Computed values

| compound | symmetry | case | theory | computed energy band gap [eV] | lab value |
|---|---|---|---|---|---|
| high cristobalite (SiO2) | - | at a pressure of 1.5 GPa | HSE06@PBE | 7.2 | SiO2 (quartz, P3121) at ambient pressure: band gap 9.0 eV (approximate) |
| tetragonal Ti2Ta2NbRu5 | P4/mmm, tetragonal | - | r2SCAN meta-GGA | 0.0 | - |
| orthorhombic Hf2ZrTiO8 | Pmm2, orthorhombic | - | GW (G₀W₀@PBE) | 4.0 | - |
| orthorhombic WMoO6 | Pmm2, orthorhombic | ε_[100] = -1.5%, uniaxial | HSE06@PBE | 1.8 | - |